Calculated properties

Compound; System; Functional; Remark; Result
amorphous In-Ga-Zn-O (In:Ga:Zn = 5:1:3); O atom (bonded to 2 In and 1 Zn at 2.05 to 2.16 Å), defect-free, melt-quenched sample 1; HSE06 on r2SCAN geometries; "such values missed their lab check; a learned potential made the glass; the sign means little, as η is near 1"; C_Q(¹⁷O) 4.19 MHz
low-density a-InGaZnO4 model with ρ = 4.75 g·cm⁻³; "O atom (bonded to 2 Ga and 1 Zn; 2.99 Å from the defect) at an O vacancy holding one H (charge -1; as H on metal; the missing O was bonded to 1 In, 1 Ga and 1 Zn; nearest metals In at 2.0 Å, Zn at 2.0 Å, Ga at 2.0 Å, Ga at 3.0 Å and Zn at 3.7 Å)"; r²SCAN; "such values missed their lab check; a learned potential made the glass; it may ionize in a larger cell; metals trap two of the electrons, and in HSE06 such forms are almost never as stable as charge +1"; "C_Q(¹⁷O) 5.04 MHz; quadrupolar asymmetry parameter η_Q 0.33"
amorphous In-Ga-Zn oxide (In:Ga:Zn = 1:3:2); O atom (bonded to 3 Ga at 1.85 to 1.94 Å), defect-free, quenched sample 5; r²SCAN; "such values missed their lab check; a learned potential made the glass"; "C_Q(¹⁷O) 5.03 MHz; quadrupolar asymmetry parameter η_Q 0.26"
glassy Ga2O3; "O atom (bonded to 3 Ga; 3.33 Å from the defect) at interstitial H (charge -1; as a hydroxyl; nearest metals Ga at 2.6 Å, Ga at 2.6 Å, Ga at 2.8 Å, Ga at 2.8 Å and Ga at 2.9 Å)"; r²SCAN; "such values missed their lab check; a learned potential made the glass; metals trap two of the electrons, and in HSE06 such forms are almost never as stable as charge +1"; "C_Q(¹⁷O) 5.20 MHz; quadrupolar asymmetry parameter η_Q 0.17"
a-In-Zn-O (cation ratio In:Zn = 1:5); "O atom (bonded to 4 Zn; to 1 In and 3 Zn without the defect; 1.86 Å from the defect) at an O vacancy holding one H (charge +1; as H on metal; the missing O was bonded to 1 In and 4 Zn; nearest metals Zn at 1.8 Å, Zn at 2.2 Å, In at 2.2 Å, Zn at 2.6 Å and Zn at 2.7 Å)"; HSE06 on r2SCAN geometries; "such values missed their lab check; a learned potential made the glass"; C_Q(¹⁷O) -2.81 MHz
a-In-Ga-O (cation ratio In:Ga = 1:1); "O atom (bonded to 1 In and 3 Ga; 3.44 Å from the defect) at interstitial H (charge -1; as H on metal; nearest metals In at 1.9 Å, In at 2.0 Å, Ga at 2.6 Å, In at 2.9 Å and Ga at 3.4 Å)"; r²SCAN; "such values missed their lab check; a learned potential made the glass; usually not the lowest form at this charge; includes a lasting rearrangement of the glass"; "C_Q(¹⁷O) -2.10 MHz; quadrupolar asymmetry parameter η_Q 0.78"
amorphous In2O3; "O atom (neighbours In at 2.04 Å (which has 5 O), In at 2.09 Å (6 O), In at 2.20 Å (6 O); 2.33 Å from the defect) at interstitial H (charge -1; as H on metal; nearest metals In at 1.8 Å, In at 2.3 Å, In at 2.5 Å, In at 2.5 Å and In at 3.2 Å)"; HSE06 on r2SCAN geometries; "such values missed their lab check; a learned potential made the glass; usually not the lowest form at this charge"; "C_Q(¹⁷O) 4.78 MHz; quadrupolar asymmetry parameter η_Q 0.29"
amorphous In-Ga-Zn oxide (In:Ga:Zn = 1:1:2); "O atom (bonded to 2 In and 2 Zn; 3.18 Å from the defect) at interstitial H (charge +1; as a hydroxyl; nearest metals Zn at 2.2 Å, Zn at 2.4 Å, Zn at 2.5 Å, Ga at 2.5 Å and In at 2.7 Å)"; r²SCAN; "such values missed their lab check; a learned potential made the glass"; "C_Q(¹⁷O) 1.82 MHz; quadrupolar asymmetry parameter η_Q 0.42"
amorphous In-Ga-Zn-O (In:Ga:Zn = 3:1:2); O atom (bonded to 3 In and 1 Zn at 2.05 to 2.40 Å), defect-free, melt-quenched sample 2; LAK on r2SCAN geometries; "such values missed their lab check; a learned potential made the glass"; C_Q(¹⁷O) 3.93 MHz
amorphous In-Ga-Zn oxide (In:Ga:Zn = 5:1:6); O atom (bonded to 2 Ga and 1 Zn at 1.83 to 1.95 Å), defect-free, quenched sample 2; LAK on r2SCAN geometries; "such values missed their lab check; a learned potential made the glass"; C_Q(¹⁷O) 4.56 MHz
amorphous In-Ga-Zn oxide (In:Ga:Zn = 4:1:1); "O atom (bonded to 3 In; 3.77 Å from the defect) at interstitial H (charge -1; as H on metal; nearest metals In at 1.9 Å, In at 2.1 Å, In at 2.9 Å, In at 3.0 Å and Zn at 3.4 Å)"; LAK on r2SCAN geometries; "such values missed their lab check; a learned potential made the glass; usually not the lowest form at this charge"; C_Q(¹⁷O) 3.34 MHz
amorphous Ga-Zn oxide (Ga:Zn = 1:2); O atom (bonded to 1 Ga and 2 Zn at 1.82 to 1.93 Å), defect-free, quenched sample 2; LAK on r2SCAN geometries; "such values missed their lab check; a learned potential made the glass; the sign means little, as η is near 1"; C_Q(¹⁷O) -4.17 MHz
amorphous In-Ga-Zn-O (In:Ga:Zn = 2:1:2); "O atom (bonded to 2 In and 1 Zn; 3.80 Å from the defect) at interstitial H (charge -1; as a hydroxyl; nearest metals In at 2.6 Å, Zn at 2.7 Å, In at 2.7 Å, In at 2.7 Å and In at 2.8 Å)"; r²SCAN; "such values missed their lab check; a learned potential made the glass; it may ionize in a larger cell; metals trap two of the electrons, and in HSE06 such forms are almost never as stable as charge +1; includes a lasting rearrangement of the glass; the sign means little, as η is near 1"; "C_Q(¹⁷O) -4.56 MHz; quadrupolar asymmetry parameter η_Q 0.95"
a-In-Ga-O (cation ratio In:Ga = 3:1); O atom (bonded to 3 In at 2.04 to 2.11 Å), defect-free, melt-quenched sample 3; r2SCAN with semicore states; "such values missed their lab check; a learned potential made the glass"; C_Q(¹⁷O) 5.74 MHz
amorphous In-Ga-Zn oxide (In:Ga:Zn = 3:1:1); "O atom (bonded to 4 In; to 3 In without the defect; 2.61 Å from the defect) at interstitial H (charge -1; as H on metal; nearest metals In at 1.8 Å, Ga at 1.9 Å, In at 2.8 Å, In at 3.0 Å and In at 3.2 Å)"; LAK on r2SCAN geometries; "such values missed their lab check; a learned potential made the glass; usually not the lowest form at this charge"; C_Q(¹⁷O) -1.73 MHz
amorphous In-Ga-Zn-O (In:Ga:Zn = 4:2:3); "O atom (bonded to 2 In and 2 Ga; 3.08 Å from the defect) at an O vacancy holding one H (charge -1; as H on metal; the missing O was bonded to 1 In, 1 Ga and 1 Zn; nearest metals Zn at 1.8 Å, In at 1.8 Å, In at 2.8 Å, In at 2.9 Å and Ga at 3.1 Å)"; LAK on r2SCAN geometries; "such values missed their lab check; a learned potential made the glass; metals trap two of the electrons, and in HSE06 such forms are almost never as stable as charge +1; the sign means little, as η is near 1"; C_Q(¹⁷O) 1.74 MHz
amorphous In-Ga-Zn oxide (In:Ga:Zn = 1:4:1); "O atom (neighbours Ga at 1.93 Å (which has 4 O), Zn at 1.97 Å (4 O), In at 2.24 Å (5 O), In at 2.25 Å (4 O); 2.79 Å from the defect) at an O vacancy (charge 0; the missing O was bonded to 1 In and 2 Ga; nearest metals In at 1.1 Å, Ga at 1.5 Å, Ga at 3.2 Å, Ga at 3.3 Å and Ga at 3.4 Å)"; r²SCAN; "such values missed their lab check; a learned potential made the glass; includes a lasting rearrangement of the glass"; "C_Q(¹⁷O) -3.27 MHz; quadrupolar asymmetry parameter η_Q 0.79"
a-Ga-Zn-O (cation ratio Ga:Zn = 1:1); "O atom (bonded to 3 Zn; 3.35 Å from the defect) at an O vacancy (charge +2; the missing O was bonded to 2 Ga and 2 Zn; nearest metals Ga at 1.8 Å, Ga at 2.4 Å, Zn at 2.5 Å, Zn at 2.8 Å and Zn at 2.8 Å)"; r²SCAN; "such values missed their lab check; a learned potential made the glass; includes a lasting rearrangement of the glass"; "C_Q(¹⁷O) 3.68 MHz; quadrupolar asymmetry parameter η_Q 0.83"
amorphous In-Ga-Zn-O (In:Ga:Zn = 1:3:6); O atom (bonded to 1 In, 1 Ga and 1 Zn at 1.84 to 2.05 Å), defect-free, melt-quenched sample 2; r2SCAN with semicore states; "such values missed their lab check; a learned potential made the glass"; C_Q(¹⁷O) 5.46 MHz
amorphous In-Ga-Zn-O (In:Ga:Zn = 1:2:1); "O atom (bonded to 3 In and 1 Ga; 3.17 Å from the defect) at interstitial H (charge -1; as H on metal; nearest metals Zn at 1.7 Å, In at 2.0 Å, In at 2.6 Å, Zn at 3.0 Å and Ga at 3.1 Å)"; r²SCAN; "such values missed their lab check; a learned potential made the glass; usually not the lowest form at this charge"; "C_Q(¹⁷O) 2.07 MHz; quadrupolar asymmetry parameter η_Q 0.26"
a-In-Zn-O (cation ratio In:Zn = 1:2); O atom (bonded to 2 In and 2 Zn at 2.04 to 2.13 Å) (the higher in coupling of 2 such), defect-free, melt-quenched sample 2; r²SCAN; "such values missed their lab check; a learned potential made the glass"; "C_Q(¹⁷O) 2.85 MHz; quadrupolar asymmetry parameter η_Q 0.18"
amorphous In-Ga oxide (In:Ga = 1:2); "O atom (bonded to 3 Ga; 2.78 Å from the defect) at interstitial H (charge +1; as a hydroxyl; nearest metals Ga at 2.3 Å, In at 2.5 Å, Ga at 2.7 Å, Ga at 2.8 Å and In at 3.1 Å)"; LAK on r2SCAN geometries; "such values missed their lab check; a learned potential made the glass"; C_Q(¹⁷O) 6.07 MHz
amorphous In-Ga-Zn-O (In:Ga:Zn = 1:1:4); "O atom (bonded to 4 Zn; 3.35 Å from the defect) at an O vacancy holding two H (charge 0; as two H on metals; the missing O was bonded to 1 Ga and 2 Zn; nearest metals Zn at 1.8 Å, Zn at 1.9 Å, Ga at 2.4 Å, Zn at 3.3 Å and Ga at 3.3 Å)"; r²SCAN; "such values missed their lab check; a learned potential made the glass"; "C_Q(¹⁷O) -1.83 MHz; quadrupolar asymmetry parameter η_Q 0.45"
amorphous In-Ga-Zn oxide (In:Ga:Zn = 2:1:1); "O atom (bonded to 3 In and 1 Zn; 3.17 Å from the defect) at an O vacancy (charge 0; the missing O was bonded to 3 In and 1 Zn; nearest metals In at 1.8 Å, In at 2.0 Å, Zn at 2.1 Å, In at 2.6 Å and Ga at 3.3 Å)"; r²SCAN; "such values missed their lab check; a learned potential made the glass"; "C_Q(¹⁷O) 2.23 MHz; quadrupolar asymmetry parameter η_Q 0.35"